F₆HfZn [Fm3̄m, no. 225], hole-type charge carriers
functional: r2SCAN + spin-orbit coupling
Seebeck coefficient at 900 K and a carrier concentration of 1e+18 cm⁻³: 851 μV/K
Seebeck coefficient at 900 K and a carrier concentration of 1e+19 cm⁻³: 652 μV/K
Seebeck coefficient at 900 K and a carrier concentration of 1e+20 cm⁻³: 454 μV/K
Seebeck coefficient at 900 K and a carrier concentration of 1e+21 cm⁻³: 255 μV/K

θ-tantalum nitride [P6̄m2, no. 187], mobile electrons
functional: r2SCAN + spin-orbit coupling
remark: The undoped crystal's own electrons and holes change the coefficient by 10 μV/K or more up to 10²⁰ per cm³ at 300 K, up to 10²⁰ at 600 K and up to 10²¹ at 900 K, and the second set's often at heavier doping and lower temperature too. Those values, of which some even have their sign reversed, hang on the overlap, and on giving electrons and holes the same relaxation time. r2SCAN can close a real gap. HSE06 gives these bands no gap
Seebeck coefficient at 900 K and a carrier concentration of 1e+18 cm⁻³: 51 μV/K
Seebeck coefficient at 900 K and a carrier concentration of 1e+19 cm⁻³: 47 μV/K
Seebeck coefficient at 900 K and a carrier concentration of 1e+20 cm⁻³: 5 μV/K
Seebeck coefficient at 900 K and a carrier concentration of 1e+21 cm⁻³: -92 μV/K

BaCuLaO₃ [Cmcm, no. 63], hole-type charge carriers
functional: r2SCAN + spin-orbit coupling
Seebeck coefficient at 900 K and a carrier concentration of 1e+18 cm⁻³: 846 μV/K
Seebeck coefficient at 900 K and a carrier concentration of 1e+19 cm⁻³: 648 μV/K
Seebeck coefficient at 900 K and a carrier concentration of 1e+20 cm⁻³: 449 μV/K
Seebeck coefficient at 900 K and a carrier concentration of 1e+21 cm⁻³: 251 μV/K

AsAuGe [C2, no. 5], mobile electrons
functional: r2SCAN + spin-orbit coupling
remark: The undoped crystal's own electrons and holes change the coefficient by 10 μV/K or more up to 10¹⁹ per cm³ at 600 K and up to 10²⁰ at 900 K, and the second set's often at heavier doping and lower temperature too. Those values hang on the gap, and on giving electrons and holes the same relaxation time. r2SCAN usually makes a gap too narrow. HSE06 gives these bands a gap of 0.46 eV
Seebeck coefficient at 900 K and a carrier concentration of 1e+18 cm⁻³: -1 μV/K
Seebeck coefficient at 900 K and a carrier concentration of 1e+19 cm⁻³: -98 μV/K
Seebeck coefficient at 900 K and a carrier concentration of 1e+20 cm⁻³: -242 μV/K
Seebeck coefficient at 900 K and a carrier concentration of 1e+21 cm⁻³: -116 μV/K

Ba3Si6O9N4 [P3], electrons
functional: HSE06 + spin-orbit coupling
Seebeck coefficient at 900 K and a carrier concentration of 1e+18 cm⁻³: -532 μV/K
Seebeck coefficient at 900 K and a carrier concentration of 1e+19 cm⁻³: -335 μV/K
Seebeck coefficient at 900 K and a carrier concentration of 1e+20 cm⁻³: -153 μV/K
Seebeck coefficient at 900 K and a carrier concentration of 1e+21 cm⁻³: -37 μV/K

Cu₂S₃Sr₂ [C2/m, no. 12], mobile electrons
functional: HSE06 + spin-orbit coupling
Seebeck coefficient at 900 K and a carrier concentration of 1e+18 cm⁻³: -617 μV/K
Seebeck coefficient at 900 K and a carrier concentration of 1e+19 cm⁻³: -419 μV/K
Seebeck coefficient at 900 K and a carrier concentration of 1e+20 cm⁻³: -227 μV/K
Seebeck coefficient at 900 K and a carrier concentration of 1e+21 cm⁻³: -71 μV/K

LiScP₂O₇ (lithium scandium pyrophosphate) [P2₁, no. 4], mobile electrons
functional: HSE06 + spin-orbit coupling
Seebeck coefficient at 900 K and a carrier concentration of 1e+18 cm⁻³: -795 μV/K
Seebeck coefficient at 900 K and a carrier concentration of 1e+19 cm⁻³: -597 μV/K
Seebeck coefficient at 900 K and a carrier concentration of 1e+20 cm⁻³: -399 μV/K
Seebeck coefficient at 900 K and a carrier concentration of 1e+21 cm⁻³: -202 μV/K

AgInGeSe4 [I-4], holes
functional: r2SCAN + spin-orbit coupling
Seebeck coefficient at 900 K and a carrier concentration of 1e+18 cm⁻³: 764 μV/K
Seebeck coefficient at 900 K and a carrier concentration of 1e+19 cm⁻³: 570 μV/K
Seebeck coefficient at 900 K and a carrier concentration of 1e+20 cm⁻³: 374 μV/K
Seebeck coefficient at 900 K and a carrier concentration of 1e+21 cm⁻³: 187 μV/K